Calculated properties

r2SCAN predicts that Zr$_{2}$Nb$_{3}$Ge$_{4}$ (space group P2$_{1}$/c) has a Zr 4d partial density of states at the Fermi level per eV per Zr atom of 0.45, a Nb 4d partial density of states at the Fermi level per eV per Nb atom of 0.58, a Ge 4s partial density of states at the Fermi level per eV per Ge atom of 0.006 and a Ge 4p partial density of states at the Fermi level per eV per Ge atom of 0.084.